PBEsol ΔSCF on r2SCAN+rVV10 geometries gives a surface Co atom (bonded to 9 Co, and to Cl of the adsorbate; level with the adsorbate-free surface's top heavy atom; one of 3 alike) beside the adsorbed product of the step WCl5 → WCl4* + Cl* on pristine cobalt (0001) substrate (coverage = 1.19/nm2) (remark: its lab check passed, but had no case like this; the program warned about the relaxation's electronic state; the product may have lower forms; about the mean of a spin-split line) a core-level Co 2p3/2 binding-energy shift (relative to the substrate's own line) of -0.23 eV.